Simulation summary

rev-vdW-DF2 gives adsorbed CHNH2 on Al/Co-terminated CoAl(110) (remark: this method missed its lab check; some starts fell apart, so it may be short-lived) a formation energy (against CH4(g), NH3(g) and H2(g)) of 0.87 eV.